First-principles data

harmonic transition-state theory on optB88-vdW//rev-vdW-DF2 predicts that the decomposition of surface-bound HCOOH to surface-bound COOH and H on Mo(110) with 2.7 coadsorbed N(CH3)2 per nm² (1.12 nm² cell) (remark: the same calculation in rev-vdW-DF2 missed its lab check on clean surfaces' barriers; any barrier to entering the layer is left out) has a log10 of the reaction probability per collision from the gas (300 °C, if the layer doesn't block it) of 0.0.

harmonic transition-state theory on RPBE//rev-vdW-DF2 predicts that the reaction Rh(cod)(Cp)* → Rh(Cp)* + cod* on Rh(111) precovered with 7.6 CO per nm² (1.57 nm² cell, cod: 1,5-cyclooctadiene) (remark: the barrier may be too high, as the path starts above the reactants' lowest state; any barrier to entering the layer is left out; DFT didn't follow the whole path; may be too fast, as any rise to the separated fragments isn't counted) has a log10 of the reaction probability per collision from the gas (300 °C, if the layer doesn't block it) of -34.0.

harmonic transition-state theory on r2SCAN+rVV10//rev-vdW-DF2 gives the reaction Ru(chd)(CO)3* → Ru(chd)(CO)2* + CO* on Ru(10-15) precovered with 11.8 H per nm² (1.69 nm² cell, chd: 1,3-cyclohexadiene) (remark: the same calculation in rev-vdW-DF2 missed its lab check on clean surfaces' barriers; no saddle, as the path falls straight to the products; may be too fast, as any rise to the separated fragments isn't counted) a log10 of the reaction probability per collision from the gas (300 °C, if the layer doesn't block it) of 0.0.

harmonic transition-state theory on optB88-vdW//rev-vdW-DF2 gives the decomposition of surface-bound Nb(CH3)3Cl2 to surface-bound Nb(CH2)(CH3)2Cl2 and H on Si-terminated NbSi2(10-12) bearing an H precoverage of 9.8 per nm² (1.53 nm² cell) (remark: the same calculation in rev-vdW-DF2 missed its lab check on clean surfaces' barriers; the surface itself rearranges; the layer rearranges into a higher form than its reference, and a lower one may exist; may be too fast, as any rise to the separated fragments isn't counted) a log10 of the reaction probability per collision from the gas (300 °C, if the layer doesn't block it) of -5.0.